Simulation summary

trigonal Li$_{2}$ZrN$_{2}$ (P-3m1)
functional: r2SCAN
C$_{V}$ per unit volume at 298 K (r²SCAN, harmonic): 2.91 MJ/(m³·K)

orthorhombic LiCuF$_{4}$ (Cmmm)
functional: derived from harmonic phonons (r2SCAN, with PBEsol's Born charges)
C$_{V}$ per unit volume at 298 K (r²SCAN, harmonic): 3.26 MJ/(m³·K)